Simulation summary

With G₀W₀@r2SCAN, we obtain for MgC2S2O6F6 (R-3, no. 148) a theoretical E_g^G₀W₀ of 11.27 eV.

With DFT (r2SCAN), we obtain for a neutral Ga vacancy defect in CrB-type ScGa a change in net magnetic moment per vacancy of 1.39 μB.

With RPBE, we obtain for a (010) slab of YZr4N5 (yttrium zirconium nitride) (Immm, no. 71) a ΔE_O (RPBE) of -0.963 eV.

Calculations on BaHCl3 (P21/m) with hybrid DFT (HSE06) yield a theoretical smallest direct gap of 7.01 eV.

Calculations on the (101) surface of Cd2SiS4 (I-42m) with DFT (r2SCAN) yield an IP of 6.57 eV.

With r2SCAN+rVV10, we obtain for the (0001) surface of Sc2C (P-3m1) a surface energy σ of 1.10 J m⁻².

With DFT (r2SCAN), we obtain for an interstitial Al atom in GaZr4N3 (gallium zirconium nitride) (P63/mmc, no. 194) (remark: with one Ga atom pushed out of its site, with the framework broken) an E_bind (single Al interstitial) of -0.22 eV.

Calculations on Ag2Al2TeSe3 (C2) with r2SCAN+rVV10 yield a bulk elastic modulus of 58 GPa.